compound  space group  theory  ε_elec from r2SCAN
kyanite (Al₂O₅Si)  #2  r2SCAN  2.92
As₂Mg₂Zn  #43  r2SCAN  10.24